DFT results

At the r²SCAN level, a (110) slab of Ni3RhAl4 intermetallic (space group P4/mmm, No. 123) (no spin) shows a workfunction of 4.85 eV. At the r²SCAN level, the Th4CN3 (100) surface (space group I4/mmm, No. 139) shows a workfunction of 1.96 eV. At the r²SCAN level, a (10-10) slab of Mg3Pd intermetallic (space group P63/mmc, No. 194) shows a workfunction of 3.34 eV. At the r²SCAN level, the (10-10) surface of MgAg5 (space group P-62m) shows a workfunction of 4.10 eV. At the r²SCAN level, the Hf8C3N2 (110) surface (space group C2/m, No. 12) shows a workfunction of 3.39 eV. According to r²SCAN, the (021) surface of BaAg3Al5 (space group Cmcm) has a workfunction of 3.37 eV. At the r²SCAN level, a (001) slab of cobalt copper germanide Co2CuGe2 (space group Pnma, No. 62) shows a workfunction of 4.74 eV. According to r²SCAN, a (103) slab of PaSc3Os4 intermetallic (space group P4/mmm, No. 123) has a workfunction of 3.44 eV. According to r²SCAN, a (11-21) slab of titanium nitride Ti6N (space group P-31m, No. 162) has a workfunction of 4.01 eV. According to r2SCAN+rVV10, a (100) slab of strontium bismuth oxide Sr7Bi23O40 (space group C2/m, No. 12) has a workfunction of 2.18 eV. At the r²SCAN level, a (210) slab of MnPd2 intermetallic (space group Pnma, No. 62) shows a workfunction of 4.66 eV. At the r²SCAN level, a (13-1) slab of thallium manganese sulfide Tl2Mn3S6 (space group C2/m, No. 12) shows a workfunction of 4.98 eV. At the PBEsol level, the (001) surface of Sc5Se4S (space group I4/m) shows a workfunction of 3.17 eV. At the r²SCAN level, the (001) surface of FeCoSi (space group Pnma) shows a workfunction of 4.82 eV. At the r²SCAN level, the (100) surface of Zr8O3N (space group C2/m) shows a workfunction of 3.22 eV. According to r²SCAN, a (011) slab of scandium gallium oxide Sc5Ga2O2 (space group Imma, No. 74) has a workfunction of 3.56 eV.